- a-SiO_x with x = 1.75 (simulation cell: Si40O70), reaction Si-O + NH3 → Si-NH2 + H-O of one molecule with one Si-O bond, at one 1.63 Å bond picked as typical, with the attacked Si bonded to 3 O and 1 Si, and the leaving O to 2 Si at an angle of 147° to the bond, with the molecule beside it, before it reacts: r²SCAN+rVV10 (remark: the glass is a bond-switching model; other bonds change too) interatomic distance from the attacked Si center to the leaving-group O 1.63 Å, internuclear distance r between the attacked silicon and the nitrogen of the attacking molecule 3.88 Å, internuclear distance r from the transferred H to the N of the attacking molecule 1.03 Å, r(leaving O···transferred H) 3.16 Å
- dissociation of adsorbed NHNH into adsorbed NHN and H on Pt(111): r²SCAN+rVV10//rev-vdW-DF2 (remark: not checked against measurements) reaction energy at infinite separation of the adsorbed species -0.23 eV
- gaseous GeCl(OH)⁺, doublet, cation of: chloro(hydroxo)germanium: ωB97X-D3(BJ) distance between Ge and Cl 2.065 Å, distance between Ge and O 1.716 Å, Cl–Ge–O valence angle 115 deg
- amorphous HfO2 network, reaction Hf-O + HF → Hf-F + H-O of one molecule with one Hf-O bond, reaction at one typical 2.25 Å bond, where the attacked Hf has 7 O ligands and the departing O binds 4 Hf at 94°, 102° and 125° to that bond: r²SCAN on r²SCAN+rVV10 geometries (remark: the same calculation in r2SCAN+rVV10 missed its lab check on reaction energies; a learned potential made the glass; other bonds change too; the search is unsure in glasses with a metal; the molecule splits at another bond first) ΔE_r with respect to the isolated gas molecule and the empty glass host (exothermic if < 0) -0.20 eV
- fcc Cu Σ9 (221)[1-10] symmetrical tilt grain boundary containing O, interstitial, 5.21 solute atoms/nm²: r²SCAN + Landauer transport (remark: this method missed its lab check on pure metals' clean boundaries) RA_doped − RA_clean 0.561 fΩ m², area-specific resistance 0.809 fΩ m², mean electron reflection probability 48.0 %, Landauer conductance per unit area 0.5929 ×10¹⁵ S/m²
- a Si dangling bond (backed by two Ge and one O) near the interface of HfO2/SiO2 on Si0.75Ge0.25(001) strained to Si, 0.4 Å into the Si0.75Ge0.25 from interface 4, the lower (001) face of Si0.75Ge0.25 against SiO2, total charge 0, reaction: Si-H + H′2 → Si-H′ + HH′: r²SCAN + harmonic transition-state theory (remark: one path at one site in one model; only H's modes are counted; no tunnelling; the same calculation in HSE06 missed its lab check) hydrogen-to-deuterium isotope effect on the backward reaction rate at 125 °C 2.2, hydrogen-to-deuterium isotope effect on the backward reaction rate at 400 °C 2.1
- gas-phase ion-pair formation e⁻ + (SiMeCl2)2 → CH3SiCl2SiCl2CH2⁺ (rearranged) + H⁻ + e⁻, parent molecule: 1,1,2,2-tetrachloro-1,2-dimethyldisilane: PBE0-D3(BJ)//ωB97X-D3(BJ) (remark: not checked against measurements) thermochemical onset at 0 K 9.44 eV
- the gas-phase reaction SiH2(NHtBu)2 + NH3 → SiH2(NH2)(NHtBu) + tBuNH2: transition-state theory on CCSD(T)//PBE0-D3(BJ) (remark: not checked against measurements; the barrier from the reactants' complex may be much higher) log10(k′/s⁻¹), with k′ the pseudo-first-order rate constant at 100 Pa co-reactant and 200 °C -11.3, log10(k′/s⁻¹), with k′ the pseudo-first-order rate constant at 100 Pa co-reactant and 300 °C -9.0, log10(k′/s⁻¹), with k′ the pseudo-first-order rate constant at 100 Pa co-reactant and 400 °C -7.4
- O3 bound to hydroxylated bixbyite-phase Y2O3(111), areal density of bridging OH 3.1/nm², 0.52 intact molecules per nm²: rev-vdW-DF2//r²SCAN+rVV10 (remark: not checked against measurements; its spin isn't that in which it was relaxed; the gap nearly closes, so it's sensitive to the cell and method) adsorption energy (negative if bound) -1.27 eV
- pair of neutral O and Zn atoms in vacuum, lowest electronic state found, interaction energy divided by the bare nuclear Coulomb repulsion: scalar-relativistic r²SCAN (remark: not checked against measurements) Coulomb screening factor for atoms 0.4 Å apart 0.107, Coulomb screening factor for atoms 0.45 Å apart 0.0840, Coulomb screening factor for atoms 0.5 Å apart 0.0665, Coulomb screening factor for atoms 0.6 Å apart 0.0430, Coulomb screening factor for atoms 0.7 Å apart 0.0289, Coulomb screening factor for atoms 0.8 Å apart 0.0196
- reaction Mo((CH3)3CN)2(N(CH3)2)2* → Mo((CH3)3CN)2(N(CH3)2)* + N(CH3)2* on Mo(110) precovered with 4.6 NH per nm², simulation cell of 1.75 nm² in the surface plane: r²SCAN+rVV10//rev-vdW-DF2 (remark: the same calculation in rev-vdW-DF2 missed its lab check on clean surfaces' barriers) activation barrier relative to the adsorbed reactant 0.44 eV, transition-state level on the energy profile, with the gas-phase reactant as zero -3.54 eV, transition-state destabilization relative to the clean surface, both energies referenced to the gas (positive = less stable) 1.00 eV
- gas-phase reaction Al(dmap)Cl2 → Al(CH3)Cl2 + CH3N(CH3)CH2CHO, dmap: 1-dimethylamino-2-propoxide: PBE0-D3(BJ) (remark: the same calculation in ωB97M-V missed its lab check on main-group barriers; the saddle lies below the separated products) ΔH‡_298 (single step) 279.9 kJ mol⁻¹, entropy of activation at 298 K and 1 bar for a single step -1 J/(mol K)
- N in place of O at the 180° domain wall on (010) in polar orthorhombic (Pca21) Hf0.5Zr0.5O2, with the tetragonal pattern kept and the polar layers in register, cations ordered in planes that alternate along c, at +1% biaxial strain across the polar axis, charge -1, defect at (0.25, 0.75, 0.25) of the non-polar parent's cell, 3-fold O site, one defect per 53 Å² of wall: PBEsol on r²SCAN+rVV10 geometries (remark: not checked against measurements; uncorrected for its images' field, which can attract the wall) abs(ΔE) between the two domains 0.015 eV
- Si(100)-(2×1) surface with every surface dimer terminated by one F per atom, etch step F2(g) → F (on a further Si) + F (on its neighbour Ge and a further Si), with the surface's Ge-Si parted (the first reaction of F2 near the Si-Ge back bond of (*Ge)2SiF2; once the site has reacted with 1 F2; Ge in place of two of the site's Si neighbours), lateral cell area of 1.18 nm²: HSE06-D3(BJ)//r²SCAN+rVV10 (remark: not checked against measurements) ΔE_ads before reaction (negative if bound) -0.04 eV, E(product) − E(separated reactants) -5.37 eV
- Sc in place of Al paired with a vacancy of N at the 180° domain wall on (10-10) in wurtzite AlN, the zigzag inversion boundary IDB*, charge +1, defect at (0.333, 0.667, 0) and (-0.333, 0.333, 0) of the non-polar parent's cell, one defect per 185 Å² of wall: r²SCAN+rVV10 (remark: not checked against measurements; uncorrected for its images' field, which can attract the wall) E_b to the domain wall (positive if attractive) 0.344 eV, abs(ΔE) between the two domains 0.000 eV
- Ni5Al3 (space group Cmmm), axes c < a < b: r²SCAN + Boltzmann transport with electron-phonon scattering (remark: this method missed its lab check) electrical resistivity due to phonon scattering at 295 K, current along a 10.8 μΩ·cm, electron-phonon resistivity at 295 K along [010] 18.6 μΩ·cm, c-axis phonon-limited resistivity at 295 K 10.8 μΩ·cm, electron-phonon resistivity ρ_e-ph at 295 K (inverse of the orientationally averaged conductivity) 12.6 μΩ·cm, phonon-limited electron mean free path at 295 K, calculated as ρλ divided by the phonon-limited resistivity 9.95 nm
- I-covered Ag(111) at a coverage of 10.4 I atoms/nm², starting from the clean surface, reaction HI(g) → I(surface) + 1/2 H2(g), lateral cell area of 0.86 nm²: RPBE//r²SCAN+rVV10 (remark: r2SCAN+rVV10 missed its lab check; a rebuilt layer, which a real surface needn't reach) integral reaction energy at this coverage, averaged from zero coverage -0.56 eV
- hcp Ru, substitutional Pt: r2SCAN (remark: the same calculation in PBEsol missed its lab check) relaxation volume 1.6 Å³, biaxial strain coefficient of the formation energy, (001) plane, tensile strain positive -38 meV/%, ∂E_form/∂ε for [100] uniaxial loading with free lateral relaxation, tensile strain positive -14 meV/%
- β-Ga2O3 (space group C2/m), Zr dopant on a Ga site, Ga_oct site, defect charge +1: HSE06 (partly with r²SCAN force constants) + T-matrix (remark: not checked against measurements; the defect's scattering is probably a little low; a weak resonance can come from the cell's size) resonance frequency for phonon scattering 3.0 THz
- Cl replacing Al at the (211) twin in θ CuAl2, areal solute density 1/0.74 nm⁻²: RPBE (remark: not checked against measurements) Rice-Wang strengthening energy per solute atom (positive = strengthening, negative = embrittling), solute in its most stable site on either fracture surface -2.42 eV
- CH3NH* dissociation into CH3* and NH* on Ir(111): r²SCAN+rVV10//rev-vdW-DF2 (remark: the same calculation in rev-vdW-DF2 missed its lab check) activation barrier relative to the adsorbed reactant 1.74 eV
- aqueous Si-N bond scission in Si(OH)3-NH2 (a cluster representing silicon nitride) by HF in the presence of H3O⁺, 3 additional explicit water molecules, 1 M preassociated etchant, associative pathway: LC-ωPBE-D3(BJ)/SMD//B3LYP-D4 (remark: this method missed its lab check; the change with temperature is unreliable; ωB97M-V's Si-N barriers are far below those from measured etch rates) decadic logarithm of the Eyring–Polanyi rate per bond in s⁻¹ at 80 °C with the pre-formed etchant complex at 1 mol dm⁻³ 8.2
- the fifth transition state in the aqueous cleavage of the Hf-O bond of Hf(OH)2F-OHf(OH)3 (a cluster model of HfO2) by H2O2 (keeping its O-O bond), 3 further explicit waters, etchant at 1 mol/L, a path on which the metal first binds the new group; at this point: Hf-O breaks: ωB97M-V/SMD//B3LYP-D4 Wiberg index of the scissile Hf–O bond to the leaving group 0.06, charge of the central Hf in Knizia's intrinsic atomic orbital scheme 1.85 e, IAO charge on the leaving O -0.69 e
- the gas-phase reaction Al(CH3CH(CH2)CH3)I2 → Al(CH3CHCH2)I2 + CH3: RPBE//PBE0-D3(BJ) (remark: not checked against measurements) enthalpy of reaction at 298 K 275.4 kJ mol⁻¹